Simulation summary

DFT (r2SCAN) gives Al3Sc (Pm-3m) (L12 structure, in shear on (111) along [1-10], other stresses relaxed) a d(Al–Sc) of the most stretched bond at shear strain γ = 17.5% of 3.196 Å, a d(Al–Sc) of the most stretched bond at shear strain γ = 19.9% of 3.249 Å, a d(Al–Sc) of the most stretched bond at shear strain γ = 21% of 3.273 Å, a d(Al–Sc) of the most stretched bond at shear strain γ = 22.8% of 3.312 Å and a d(Al–Sc) of the most stretched bond at shear strain γ = 24.5% of 3.352 Å.